First-principles data

When the tetragonal YZnRhGe$_2$(100) surface (I-4m2) (8.0 Å film) is calculated with DFT (r2SCAN), the mean nearest-neighbour distance is 2.518 angstrom, the film thickness t from the outermost nuclear positions is 6.681 angstrom and the minimum atomic pair distance r$_{min}$ is 2.386 angstrom.

We ran r2SCAN+SOC on a bismuth substitutional on tin (site 3 of 3) in monoclinic SnSi$_3$ (Pm) (1 in 6) (remark: doubtful: it includes the strain energy of another functional's geometry) and found that its substitutional energy is 0.98 eV.